the aqueous cleavage of the Hf-N bond of Hf(NH2)3-NHHf(NH2)3 (a cluster model of a nitrogen-rich nitride of Hf) by F⁻, 3 further explicit waters, etchant at 1 mol/L, an alternative to the lowest path found, a path on which the metal first binds the new group by PBE0-D3(BJ)/SMD//B3LYP-D4 (remark: this method missed its lab check; the metal has fewer neighbors than in many solids, so may react far more easily than its film; the metal may hold too few waters; ωB97M-V's barriers on metals are below measured ones; forms with a further bridge, which can be much lower, were left out) => Gibbs energy barrier at 25 °C (largest rise from the reactants or any minimum reached first) 32.7 kJ/mol